First-principles data

Task: estimate the r2SCAN result for the thallium barium vanadium oxide TlBaVO4 (space group Pnma).
Answer: EFG Vzz (Tl) -3.62 ×10²¹ V/m², ηQ(Tl) 0.29, EFG Vzz (Ba) -14.1 ×10²¹ V/m², ηQ(Ba) 0.60, magnitude of e²qQ/h at the Ba site 80.5 MHz and max. NQR freq. (Ba) 42.6 MHz

Q: What does r2SCAN+rVV10 give for Cs2Rb2OCl2 (space group I4/mmm)?
A: The EFG Vzz (Cl) is -1.33 ×10²¹ V/m², the ηQ(Cl) is 0.00, the magnitude of e²qQ/h at the Cl site is 2.63 MHz and the max. NQR freq. (Cl) is 1.31 MHz.

Q: What does r2SCAN+U give for CoSi(BO3)2 (space group R-3)?
A: The EFG Vzz (Co) is 9.66 ×10²¹ V/m², the ηQ(Co) is 0.00, the magnitude of e²qQ/h at the Co site is 98.1 MHz, the max. NQR freq. (Co) is 21.0 MHz, the EFG Vzz (Si) is -0.065 ×10²¹ V/m² and the ηQ(Si) is 0.00.

Task: estimate the r2SCAN result for Pd6CuZn3 (space group P21/m).
Answer: EFG Vzz (Cu) 0.54 ×10²¹ V/m², ηQ(Cu) 0.50, magnitude of e²qQ/h at the Cu site 2.88 MHz and max. NQR freq. (Cu) 1.50 MHz